1. a free-standing (101) film of 8 cation layers cut from polar orthorhombic (Pca21) Hf0.5Zr0.5O2, polar axis c, Hf and Zr in alternate planes, at -1.5% biaxial strain, with 1 × (OH⁻ added on the positive face and H⁺ added on the negative face) per 36 Å² cell: HSE06 on r2SCAN+rVV10 geometries (remark: not checked against measurements; the bare film is only metastable; sensitive to the arrangement of H) ionization energy shift with respect to the bare film (referenced to the bulk band edge, average of both faces) -0.45 eV
2. a free-standing (100) film of 6 cation layers cut from polar orthorhombic (Pca21) HfO2, polar axis c, with 1 HF taken up on each face per 25 Å² cell: r2SCAN+rVV10 (remark: not checked against measurements; the bare film is only metastable; sensitive to the arrangement of H) ionization energy shift with respect to the bare film (referenced to the bulk band edge, average of both faces) 0.04 eV
3. polar o-phase (Pca21) ZrO2 (011) film with 8 layers of metal ions and vacuum on both sides, polar axis along c, under -1.5% biaxial strain, 1 OH⁻ adsorbed on the positive surface and 1 H⁺ on the negative surface per 37 Å² cell: r2SCAN+rVV10 (remark: not checked against measurements; the bare film is only metastable; sensitive to the arrangement of H) ionization energy shift with respect to the bare film (referenced to the bulk band edge, average of both faces) 0.20 eV